Calculated properties

GaS, 2D sheet by r2SCAN+D3(BJ) (remark: doubtful) -> hole mass (harmonic mean over directions) 3.671 m_e
ordered MoS1.5Se0.5 [No. 156] by GFN1-xTB (tight binding) (remark: doubtful: it relaxed to a cell whose proportions differ from the given one's by over 8%) -> hole mass (harmonic mean over directions) 1.216 m_e
FeAlBi2O6 [No. 146] by DFT-PBEsol (remark: not the ground state; doubtful) -> hole mass (harmonic mean over directions) 4.553 m_e
TlNaO [No. 186], (0001) biaxial strain, ε = +1% by DFT (LDA) -> hole mass (harmonic mean over directions) 1.569 m_e
θ-Al2O3 [No. 12], under biaxial strain of -3% in the (001) plane, other dimensions fixed by PBE+D3 -> hole mass (harmonic mean over directions) 3.820 m_e
ordered W0.5Mo0.5Te2 [No. 187] by DFT (LDA) (remark: doubtful) -> hole mass (harmonic mean over directions) 1.297 m_e
AlCuC2O6 [No. 148] by DFT (LDA) (remark: doubtful) -> hole mass (harmonic mean over directions) 4.629 m_e
MgF2 [No. 205] by DFT-r2SCAN (remark: doubtful) -> hole mass (harmonic mean over directions) 3.095 m_e
LuYSi2O7 [No. 5] by rSCAN -> hole mass (harmonic mean over directions) 2.597 m_e
AlBN2 [No. 156], (0001) biaxial strain, ε = +2% by GLLB-SC -> hole mass (harmonic mean over directions) 0.986 m_e
Sr2HfTiO6 [I4/m] by DFT-PBEsol (remark: doubtful) -> hole mass (harmonic mean over directions) 1.910 m_e
M'-YTaO4 [P2/c], +3% biaxial strain in the (100) plane by DFT (LDA) -> hole mass (harmonic mean over directions) 1.786 m_e, energy relative to the unstrained cell 18.41 meV/atom, mean in-plane stress, positive in tension 7.916 GPa
ordered W0.25Mo0.75S2 [No. 25], (010) biaxial strain, ε = +2% by r2SCAN+rVV10 -> hole mass (harmonic mean over directions) 0.652 m_e, energy relative to the unstrained cell 12.38 meV/atom, mean in-plane stress, positive in tension 5.494 GPa
NbBiFeLiO6 [No. 6] by WC (remark: doubtful) -> hole mass (harmonic mean over directions) 3.500 m_e
ordered Hf0.25Ti0.75O2 [No. 10], (100) biaxial strain, ε = -1% by PBE+U -> hole mass (harmonic mean over directions) 2.249 m_e
ordered In0.5Ga0.5AlSe3 [No. 8] by DFT-r2SCAN (remark: doubtful) -> hole mass (harmonic mean over directions) 0.735 m_e